DFT results

When Fe₂CoPd (space group Pmmm) is calculated with MACE-MPA-0 (machine-learned potential), the lowest optical phonon at the zone centre (negative if imaginary) is 131.6 cm⁻¹.